Simulation summary

compound, case, functional, remark, enthalpy at 298 K relative to the separated reactants [kJ/mol]
the reactant complex of the gas-phase oxygen transfer MoBr4 + N2O → MoOBr4 + N2, triplet, ωB97M-V//ωB97X-D3(BJ), not checked against measurements, -16.1
product-side complex on the gas-phase ligand-exchange pathway from WH₃F₃ + BH₃ to WH₄F₂ + BH₂F, spin multiplicity 1, PW6B95-D3(BJ)//ωB97X-D3(BJ), not checked against measurements, -112.5
intermediate in the gas-phase formation of ScBrCl₂ and BBr₂Cl from ScCl₃ and BBr₃ via ligand exchange, "singlet, containing both reactant and product bonds, off the reaction pathway", PW6B95-D3(BJ)//ωB97X-D3(BJ), not checked against measurements, -76.4
the product complex of the gas-phase ligand exchange SiH2I2 + Al(N(CH3)2)3 → SiH2IN(CH3)2 + Al(N(CH3)2)2I, singlet, r2SCAN-D4//ωB97X-D3(BJ), not checked against measurements, -169.3
initial complex formed between WO(OH)Cl₃ and H₂O in the gas phase before protolytic cleavage to WO(OH)₂Cl₂ and HCl, spin multiplicity 1, PW6B95-D3(BJ)//ωB97X-D3(BJ), not checked against measurements, -63.8
initial complex formed between WBr₂F₃ and HF in the gas phase before protolytic cleavage to WBrF₄ and HBr, 2S+1 = 2, ωB97M-V//ωB97X-D3(BJ), not checked against measurements; strong spin-orbit coupling is left out, -47.9
reactant complex of the gas-phase protolysis Nb((CH3)3CN)(N(CH3)2)3 + CH3OH → Nb((CH3)3CN)(N(CH3)2)2(CH3O) + HN(CH3)2, spin multiplicity 1, ωB97M-V//ωB97X-D3(BJ), not checked against measurements, -30.2
reactant complex of the gas-phase addition MoO2(acac)2 + BCl3 → MoO(BCl2O)(acac)2Cl, singlet; acac: acetylacetonate, ωB97M-V//ωB97X-D3(BJ) (ωB97X-V for some structures), not checked against measurements, -81.1
reactant complex for gas-phase oxidative addition of H₂O to IrCl₃ to give IrH(OH)Cl₃, S = 1, r2SCAN-D4//ωB97X-D3(BJ), not checked against measurements; strong spin-orbit coupling is left out, -100.4
initial complex of RuHF₄ with AlH₃ on the gas-phase ligand-exchange pathway to RuH₂F₃ + AlH₂F, spin quartet, ωB97M-V//ωB97X-D3(BJ) (ωB97X-V for some structures), not checked against measurements, -180.2
reactant complex for gas-phase oxidative addition of HF to Ru(CO)₄ to give RuHF(CO)₄, spin multiplicity 1, r2SCAN-D4//ωB97X-D3(BJ), not checked against measurements, -21.9
reactant complex of the gas-phase oxidative addition Ru(cod)(CO)2 + CH3CH2I → Ru(C2H5)(cod)I(CO)2, "singlet; cod: 1,5-cyclooctadiene", r2SCAN-D4//ωB97X-D3(BJ), not checked against measurements, -60.2
the reactant complex of the gas-phase ligand exchange Ru(CH3)2Cl2 + Al(CH3)3 → Ru(CH3)3Cl + Al(CH3)2Cl, triplet, r2SCAN-D4//ωB97X-D3(BJ), not checked against measurements, -78.5
initial complex of HfH₂F₂ with BH₃ on the gas-phase ligand-exchange pathway to HfH₃F + BH₂F, spin multiplicity 1, PW6B95-D3(BJ)//ωB97X-D3(BJ), not checked against measurements, -227.5
product complex of the gas-phase protolysis Sc(Me-amd)Cp2 + HCOOH → Sc(HCOO)Cp2 + HMe-amd, "singlet; HMe-amd: N,N'-dimethylacetamidine, Me-amd: N,N'-dimethylacetamidinate", r2SCAN-D4//ωB97X-D3(BJ), not checked against measurements, -119.8
initial complex of TaH₃(CH₃O)₂ with BH₃ on the gas-phase ligand-exchange pathway to TaH₄(CH₃O) + BH₂OCH₃, spin multiplicity 1, PW6B95-D3(BJ)//ωB97X-D3(BJ), not checked against measurements, -179.6
intermediate species in the vapor-phase oxidative addition W(CO)₅ + GeH₄ → WH(GeH₃)(CO)₅, "spin multiplicity 1, containing both the breaking and the forming bonds", PBE0-D3(BJ)//ωB97X-D3(BJ), not checked against measurements, -93.6
the reactant complex of the gas-phase protolysis Mo((CH3)3CN)2Cl2 + N2H4 → Mo((CH3)3CN)2(NH2NH)Cl + HCl, singlet, PW6B95-D3(BJ)//ωB97X-D3(BJ), not checked against measurements, -73.4
intermediate in the gas-phase formation of Zr(C₂H₅)₂Cl₂ and Zn(C₂H₅)Cl from Zr(C₂H₅)Cl₃ and Zn(C₂H₅)₂ via ligand exchange, "singlet, containing both reactant and product bonds, off the reaction pathway", PW6B95-D3(BJ)//ωB97X-D3(BJ), not checked against measurements, -52.3
initial complex of InF₃ with SiH(CH₃)₃ on the gas-phase ligand-exchange pathway to InHF₂ + SiF(CH₃)₃, spin multiplicity 1, r2SCAN-D4//ωB97X-D3(BJ), not checked against measurements, -72.9
intermediate of the gas-phase ligand exchange Sc(MeCp)3 + Al(CH3)3 → Sc(MeCp)2(CH3) + Al(MeCp)(CH3)2, "spin multiplicity 1, containing both the breaking and the forming bonds", ωB97M-V//ωB97X-D3(BJ), not checked against measurements, -47.0
product complex of the gas-phase protolysis Rh(EtCp)(CO)2 + CH3OH → Rh(CH3O)(CO)2 + EtCpH, singlet; EtCpH: 1-ethylcyclopentadiene, PBE0-D3(BJ)//ωB97X-D3(BJ), not checked against measurements, 71.5
intermediate of the gas-phase oxidative addition Rh(EtCp) + H2S → RhH(EtCp)(SH), "triplet state, old and new bonds both present", ωB97M-V//ωB97X-D3(BJ), not checked against measurements, -82.2
product-side complex on the gas-phase ligand-exchange pathway from Nb(CH₃)₂Cl₃ + Al(CH₃)₃ to Nb(CH₃)₃Cl₂ + Al(CH₃)₂Cl, spin multiplicity 1, PBE0-D3(BJ)//ωB97X-D3(BJ), not checked against measurements, -78.4
product complex of the gas-phase protolysis Ru(MeCp)2 + HI → Ru(MeCp)I + MeCpH, singlet; MeCpH: 1-methylcyclopentadiene, ωB97M-V//ωB97X-D3(BJ), not checked against measurements, 13.5
post-abstraction complex for ZrF₄ + SiCl₃ → ZrF₃ + SiCl₃F (gas phase), 2S+1 = 2, PW6B95-D3(BJ)//ωB97X-D3(BJ), not checked against measurements, -23.2
product complex of the gas-phase ligand exchange RhF6 + SiH3N(CH3)2 → Rh(N(CH3)2)F5 + SiH3F, spin quartet, r2SCAN-D4//ωB97X-D3(BJ), not checked against measurements, -297.1
post-abstraction complex for Al(C₂H₅)₃ + NH₂ → Al(C₂H₄)(C₂H₅)₂ + NH₃ (gas phase), 2S+1 = 2, PBE0-D3(BJ)//ωB97X-D3(BJ), not checked against measurements, -162.3
reactant complex of the gas-phase abstraction Co(acac)2 + Cl → Co(CH3C(O)CHC(CH2)O)(acac) + HCl, quintet; acac: acetylacetonate, PW6B95-D3(BJ)//ωB97X-D3(BJ), not checked against measurements, -126.6
reactant complex of the gas-phase abstraction Ru(C2H5)Cp(CO)2 + Cl → Ru(CH3CH)Cp(CO)2 + HCl, 2S+1 = 2, r2SCAN-D4//ωB97X-D3(BJ), not checked against measurements, -105.2
product-side complex on the gas-phase ligand-exchange pathway from HfI₄ + In(CH₃)₃ to Hf(CH₃)I₃ + In(CH₃)₂I, spin multiplicity 1, PW6B95-D3(BJ)//ωB97X-D3(BJ), not checked against measurements, -83.1
product-side complex in the gas-phase protolytic ligand exchange TiHBr₃ + H₂ → TiH₂Br₂ + HBr, spin multiplicity 1, PBE0-D3(BJ)//ωB97X-D3(BJ), not checked against measurements, 158.0